{"formula": "BiTl5", "sg": "C2/m, #12", "xc": "r2SCAN+rVV10", "net magnetic moment [μB per atom]": 0.00}
{"formula": "ZrLa4N4", "sg": "R-3m, #166", "xc": "optB86b-vdW", "net magnetic moment [μB per atom]": 0.00}